Calculated properties

Compound, Space group, Case, Theory, Interchain binding energy (HSE06+MBD-FI) [meV/Å]
I6 Pd1 Se2, P1̄, "scheme: MBD-FI, parts: chains", HSE06+MBD-FI, 126